Within r²SCAN+rVV10, SiS2 in P21/c is found to have a volumetric mass density of 2.23 g/cm^3, an energy relative to competing phases of -460 meV/atom and a crystal binding energy relative to isolated atoms of 4.41 eV/atom. Measurements on SiS2 (Ibam) find a density of 2020 kg/m³, or 2.02 g/cm³ (298 K) and a cohesive energy of 4.21 eV per atom (heats of formation).

Within r2SCAN, Cr2Si in I4/mmm is found to have a volumetric mass density of 6.24 g/cm^3, a crystal binding energy relative to isolated atoms of 3.95 eV/atom and a total DOS at the Fermi energy of 1.029 per eV per atom.